DFT results

Formula & Space group & Theory & Result \\
\hline
Li2LuScO4 & I-4m2 & DD-r²SCANH with spin-orbit coupling & offset of the lowest direct gap above the band gap computed with DD-r²SCANH 0.00 eV \\
orthorhombic LuHfTaO$_6$ & Pna2$_1$ & G₀W₀@r²SCAN & lowest direct r2SCAN+G0W0 bandgap 6.44 eV; lowest direct bandgap relative to the fundamental bandgap (one-shot GW from r2SCAN) 0.01 eV \\